formula; space group; functional; maximum ρλ over the transport axes [×10⁻¹⁶ Ω m²]
NaNi₄S₂; #65; r2SCAN meta-GGA; 234
BaGa4Ge3; P4/mmm; r2SCAN meta-GGA; 67.1